DFT results

Compound	Case	Functional	Remark	Substitutional energy [eV]
anti-ReO3 Cu3N	Cd at the Cu position, 1 in every 24 substituted	BEEF-vdW	doubtful: it includes the strain energy of another functional's geometry	0.7
β-O4SiSr2	K at the Sr position (8-fold site), 1 in every 8 substituted	DFT (PBEsol)	-	4.8